Computed values

wurtzite-type Al0.67Sc0.33N(0001) capacitor with Ti-terminated TiN(111) electrodes at zero bias, 8 cation planes thick, ordered alloy with zigzag chains of the rarer cation, rock-salt TiN strained to fit the film, single domain, with Ga in place of all the outermost cations at its top interface, polarized away from the top interface by PBEsol on r2SCAN+rVV10 geometries (remark: not checked against measurements; the electrode is strained by up to 5.6%; an interface reacted; carriers spilled into the film in r2SCAN+rVV10, so barriers and fields reflect a pinned band edge, not the interface) -> top-interface n-type SBH change from its stoichiometric value -1.31 eV
ferroelectric Pca2_1 Hf0.5Zr0.5O2(001) film sandwiched between W(110) electrodes under short-circuit conditions, 8 cation planes thick, ordered alloy, bcc W strained to fit the film, single domain, polarization counted from cubic fluorite, with Sn in place of all the outermost cations at its top interface, polarized away from the top interface by LDA on r2SCAN+rVV10 geometries (remark: not checked against measurements; an interface reacted) -> top-interface n-type SBH change from its stoichiometric value 0.80 eV